Simulation summary

According to r²SCAN-D4, CHFClI has a molar lattice energy of 44.9 kJ mol⁻¹, a volume per mole of formula units of 63.6 cm³/mol and a density of 3.06 g/cm3. At the Quantum ESPRESSO (B86bPBE-XDM) level, SiH₃I shows a molar lattice energy of 47.8 kJ mol⁻¹ and a volume per mole of formula units of 53.3 cm³/mol. According to our DFT code (PBE-D3), CClI(CH3)(CN) has a molar lattice energy of 68.7 kJ mol⁻¹ and a volume per mole of formula units of 90.3 cm³/mol.